DFT results

orthorhombic In4NP2As (Amm2), P(N)[0], supercell size: 32 atoms
functional: r2SCAN
average outward displacement of the defect's nearest neighbors: 0.288 Å
largest displacement of a host atom: 0.313 Å

cubic PtCo2Te4 (Fd-3m), Pt(Co)[0], supercell size: 28 atoms
functional: r2SCAN
average outward displacement of the defect's nearest neighbors: 0.114 Å
largest displacement of a host atom: 0.135 Å

orthorhombic Al2Co5Ir (Amm2), Al(Co)[0] (site 1 of 3), supercell size: 32 atoms
functional: r2SCAN
average outward displacement of the defect's nearest neighbors: 0.017 Å
largest displacement of a host atom: 0.569 Å

MgNbOsGa (F-43m), neutral Mg-on-Ga antisite, 32-atom cell
functional: r2SCAN
average outward displacement of the defect's nearest neighbors: 0.017 Å
largest displacement of a host atom: 0.022 Å

La2PTe (R3m), neutral P vacancy, 28-atom cell
functional: r2SCAN
average outward displacement of the defect's nearest neighbors: 0.064 Å
largest displacement of a host atom: 0.082 Å

rhombohedral Hf3Y5N8 (R-3m), V(Y)[0] (site 1 of 3), supercell size: 32 atoms
functional: r2SCAN
average outward displacement of the defect's nearest neighbors: 0.070 Å
largest displacement of a host atom: 0.133 Å

MgNbPd6 (P4/mmm), neutral Mg vacancy, 32-atom cell
functional: r2SCAN
average outward displacement of the defect's nearest neighbors: -0.011 Å
largest displacement of a host atom: 0.018 Å

Pd6CuGa (P4/mmm), neutral Cu vacancy, 32-atom cell
functional: r2SCAN
average outward displacement of the defect's nearest neighbors: -0.006 Å
largest displacement of a host atom: 0.015 Å

monoclinic Pt2GeSi (P2_1/m), V(Si)[0], supercell size: 32 atoms
functional: r2SCAN
average outward displacement of the defect's nearest neighbors: 0.010 Å
largest displacement of a host atom: 0.145 Å

tetragonal CoMn2Si (I4/mmm), V(Co)[0], supercell size: 32 atoms
functional: r2SCAN
average outward displacement of the defect's nearest neighbors: -0.131 Å
largest displacement of a host atom: 0.198 Å

BaZnS2O8 (P-3), neutral S vacancy, 36-atom cell
functional: HSE06
average outward displacement of the defect's nearest neighbors: -0.211 Å
largest displacement of a host atom: 0.295 Å

monoclinic Sc4GeTeSe2 (P2/m), V(Se)[0] (site 2 of 2), supercell size: 32 atoms
functional: r2SCAN
average outward displacement of the defect's nearest neighbors: 0.058 Å
largest displacement of a host atom: 0.067 Å

trigonal Pt3TaSe8 (P-3m1), V(Pt)[0] (site 1 of 2), supercell size: 36 atoms
functional: r²SCAN+D3(BJ)
average outward displacement of the defect's nearest neighbors: 0.084 Å
largest displacement of a host atom: 0.239 Å

rhombohedral Al3CuNb2 (R-3m), V(Al)[0], supercell size: 24 atoms
functional: r2SCAN
average outward displacement of the defect's nearest neighbors: -0.107 Å
largest displacement of a host atom: 0.163 Å

tetragonal La8Si5As (I-4), V(Si)[0] (site 1 of 2), supercell size: 28 atoms
functional: r2SCAN
average outward displacement of the defect's nearest neighbors: 0.075 Å
largest displacement of a host atom: 0.136 Å

AlCrMnO4 spinel (Imma), V(Al)[0], supercell size: 28 atoms
functional: r2SCAN
average outward displacement of the defect's nearest neighbors: 0.254 Å
largest displacement of a host atom: 0.363 Å

cubic IrCaNaH6 (F-43m), V(H)[0], supercell size: 72 atoms
functional: r2SCAN
average outward displacement of the defect's nearest neighbors: 0.003 Å
largest displacement of a host atom: 0.038 Å

cubic TaFeRa2O6 (Fm-3m), V(Fe)[0], supercell size: 40 atoms
functional: r2SCAN
remark: not the ground state
average outward displacement of the defect's nearest neighbors: 0.120 Å
largest displacement of a host atom: 0.120 Å

Ti2Ta2Co (I4/mmm), neutral Ta vacancy, 25-atom cell
functional: PBEsol
average outward displacement of the defect's nearest neighbors: -0.025 Å
largest displacement of a host atom: 0.177 Å

orthorhombic Sc2CaSiN4 (Cmcm), V(Ca)[0], supercell size: 48 atoms
functional: r2SCAN
average outward displacement of the defect's nearest neighbors: 0.074 Å
largest displacement of a host atom: 0.201 Å

IrNiSi (P4/nmm), neutral Ir vacancy, 24-atom cell
functional: r2SCAN
average outward displacement of the defect's nearest neighbors: -0.024 Å
largest displacement of a host atom: 0.104 Å

tetragonal GaMnCu2Se4 (I-42m), V(Cu)[0], supercell size: 32 atoms
functional: PBEsol
average outward displacement of the defect's nearest neighbors: -0.099 Å
largest displacement of a host atom: 0.101 Å

monoclinic Pd2Pt4V (C2/m), neutral vanadium on the Pt site (next to 3 Pd, 8 Pt and 1 V), supercell size: 28 atoms
functional: r2SCAN
average outward displacement of the defect's nearest neighbors: -0.048 Å
largest displacement of a host atom: 0.097 Å

tetragonal Pd4RhFe4 (I4/mmm), Pd(Fe)[0], supercell size: 27 atoms
functional: r2SCAN
average outward displacement of the defect's nearest neighbors: 0.023 Å
largest displacement of a host atom: 0.158 Å

tetragonal ZrYSb (I4/mmm), V(Zr)[0], supercell size: 30 atoms
functional: r2SCAN
average outward displacement of the defect's nearest neighbors: -0.079 Å
largest displacement of a host atom: 0.213 Å

cubic AlGa6InN8 (F-43m), V(Ga)[0], supercell size: 32 atoms
functional: PBEsol
average outward displacement of the defect's nearest neighbors: 0.209 Å
largest displacement of a host atom: 0.298 Å

monoclinic VTiCa2O6 (C2/m), Vac(Ca)[0], supercell size: 40 atoms
functional: r2SCAN
average outward displacement of the defect's nearest neighbors: 0.073 Å
largest displacement of a host atom: 0.217 Å

orthorhombic Pd5Si (Cmcm), V(Pd)[0] (next to 12 Pd), supercell size: 36 atoms
functional: r2SCAN
average outward displacement of the defect's nearest neighbors: -0.030 Å
largest displacement of a host atom: 0.144 Å

cubic PdIrCa6Sr2 (Fm-3m), Ir(Ca)[0], supercell size: 40 atoms
functional: r2SCAN
average outward displacement of the defect's nearest neighbors: -0.522 Å
largest displacement of a host atom: 1.506 Å

tetragonal InPd6W (P4/mmm), V(W)[0], supercell size: 32 atoms
functional: r2SCAN
average outward displacement of the defect's nearest neighbors: 0.025 Å
largest displacement of a host atom: 0.067 Å

orthorhombic ZnCd3S4 (Amm2), V(S)[0] (next to 2 Cd and 2 Zn), supercell size: 32 atoms
functional: HSE06
average outward displacement of the defect's nearest neighbors: -0.009 Å
largest displacement of a host atom: 0.588 Å

tetragonal SnZn2Sc2 (P4/mbm), V(Sc)[0], supercell size: 30 atoms
functional: r2SCAN
average outward displacement of the defect's nearest neighbors: -0.014 Å
largest displacement of a host atom: 0.087 Å